Simulation summary

crystal & space group & case & theory & remark & substitution energy [eV] \\
\hline
hexagonal SnTi₃ & - & Ga-for-Sn substitution, 1-in-6 replacement & DFT-r2SCAN & - & -0.04 \\
B₃P₂Sb & P3m1 & S-for-P substitution (site 4 of 4), 1-in-16 replacement & vdW-DF2 & doubtful: it includes the strain energy of another functional's geometry & 1.75 \\
Ca5Pt2 & P-1 & Y substituting for Ca (10-fold site), 1 in 20 & vdW-DF3-opt2 & doubtful: it includes the strain energy of another functional's geometry & 0.06 \\
HfPd₉Zn₂ & P4/mmm & Fe-for-Pd substitution (site 3 of 4), 1-in-18 replacement & DFT-PBEsol & - & 0.20 \\
reidite (ZrSiO4) & I41/a & Mg substituting for Zr, 1 in 8 & r2SCAN+D3(BJ) & - & 8.21 \\
Ge₂MnSe₄ & R3̄m & Ti-for-Mn substitution, 1-in-4 replacement & PET-OMat-S (machine-learned potential) & doubtful: it includes the strain energy of another functional's geometry & -1.49 \\
MoSe₈Ta₂W & P6̄m2 & P-for-Se substitution (site 2 of 4), 1-in-32 replacement & HSE06+D3(BJ) & doubtful: the cell isn't fully relaxed & 1.45 \\
BiO₄Pd₂ & P1̄ & Pb-for-Pd substitution (site 3 of 4), 1-in-8 replacement & DFT-HSE06 & - & 0.09 \\
zinc-blende BP & F-43m & Br substituting for P, 1 in 27 & DFT-r2SCAN & - & 5.58 \\
Al₂CuY & C2/m & Ta-for-Y substitution (20-fold site), 1-in-9 replacement & DFT-PBEsol & - & 2.71 \\
lead diselenide & I4/mcm & S-for-Se substitution, 1-in-16 replacement & vdW-DF3-opt2 & - & -0.14 \\
CuCNS & P63mc & Pd substituting for Cu, 1 in 8 & SevenNet-0 (machine-learned potential) & - & 0.37 \\
Bi₂GeSb₂Te₇ & P3̄m1 & Cl-for-Te substitution (next to 3 Sb), 1-in-21 replacement & optB88-vdW & doubtful: it includes the strain energy of another functional's geometry & -0.49 \\
Pt₂S₄Se₂Sn & P3m1 & Sb-for-Sn substitution, 1-in-4 replacement & r2SCAN+rVV10 & doubtful: it includes the strain energy of another functional's geometry & 1.08 \\
GaAl3B4N8 & Cm & O substituting for N (site 3 of 8), 1 in 16 & DFT-r2SCAN & doubtful: the cells may differ in a second way, such as a distortion that only some of them made, so their differences needn't come from the stated change & 0.42 \\
Cd₇Se₅Te₃Zn & P3m1 & Br-for-Se substitution (site 3 of 5), 1-in-15 replacement & DFT-PBEsol & - & 0.41 \\
Al₇AuSr₂ & P4mm & Ga-for-Al substitution (site 1 of 5), 1-in-28 replacement & r2SCAN+rVV10 & - & -0.35 \\
Al₃GaN₃P & Cm & Si-for-Ga substitution, 1-in-4 replacement & DFT-r2SCAN & - & 1.35 \\
C₅Hf₂Nb₂Ti & R3m & Ag-for-Ti substitution, 1-in-4 replacement & PET-MAD-S 1.6 (machine-learned potential) & - & 7.67 \\
PdSn₅ & Fmmm & Zn-for-Pd substitution, 1-in-4 replacement & PET-OMat-S (machine-learned potential) & - & 1.10 \\
copper selenophosphate & Pmn2₁ & Te-for-P substitution, 1-in-4 replacement & DFT-PBEsol & - & 1.13 \\
AgAlTe2 & I-42d & Bi substituting for Ag, 1 in 8 & SOGGA & - & 1.61 \\
LaNbOP & P4/nmm & S-for-O substitution, 1-in-8 replacement & WC & doubtful: it includes the strain energy of another functional's geometry & 4.49 \\
SnGeSi4 & P3m1 & Ga substituting for Sn (next to 1 Ge and 3 Si), 1 in 6 & DFT-PBEsol & doubtful & -0.22 \\